Q: What does r²SCAN+rVV10 give for CsTiPo2 in C2/c?
A: The net magnetization is 0.00 μB/atom.

Q: What does r2SCAN meta-GGA give for trigonal Bi₂O₉Ra₃Sr in P-3m1?
A: The n-type DOS effective mass is 0.24 m_e, the effective conduction band density of states (300 K) is 2.9e+18 cm⁻³, the E_CB2 − E_CB1 is 4.14 eV, the effective hole mass is 2.9 m_e, the m*_DOS,h is 8.4 m_e and the effective DOS Nv (T = 300 K) is 6.1e+20 cm⁻³.

Q: What does r²SCAN+rVV10 give for CeAgTeS in R-3m?
A: The Ce magnetic moment is 0.99 μB.

Q: What does r2SCAN meta-GGA give for SrSnO3 in C2/c?
A: The heat of formation is -2.37 eV atom⁻¹.